Crystal	Symmetry	Case	Method	Remark	Bulk modulus K [GPa]	measured
Cu₂GaAlO₄	P3̄m1	-	DFT (PBEsol)	-	174	-
ThV₂H₂	P6/mmm	-	DFT (PBEsol)	-	126	-
Ru₂TaSn	Fm3̄m	on the lattice of Ru2FeSn	MACE-MPA-0 (machine-learned potential)	-	272	-
Ge3P4	P63/m	-	DFT (PBE)	-	49	-
CdRhGe₃	I4mm	-	PET-OMat-S (machine-learned potential)	-	78	-
Fe₂CoPt₃Ni₂	Pmmm	-	EAM (force field)	-	193	-
LuAl₃O₆	R3	-	DFT (PBEsol)	-	201	-
Zn₂SnS₃	P3̄m1	-	PET-OMat-S (machine-learned potential)	-	68	-
TiIrO₄	Cmmm	-	MACE-MPA-0 (machine-learned potential)	-	207	-
Ga2SeS	P-6m2	-	PET-MAD-S 1.6+D3(BJ) (machine-learned potential)	-	36	-
CuMo₃	R3̄m	-	EAM (force field)	doubtful: it relaxed to a cell whose proportions differ from the given one's by over 8%	119	-
zinc-blende aluminum phosphide	F4̄3m	-	LAK	-	90	bulk modulus = 95 GPa
SnSiC₂	P6₃mc	-	PET-OMat-S (machine-learned potential)	-	157	-
In₅SbAs₄	Cm	-	SevenNet-l3i5 (machine-learned potential)	-	45	-
AuHg	P6₃/mmc	-	DFT (PBE)	-	63	-
beta-cobalt	-	-	DFT-LDA	-	264	bulk modulus = 187 GPa (fcc)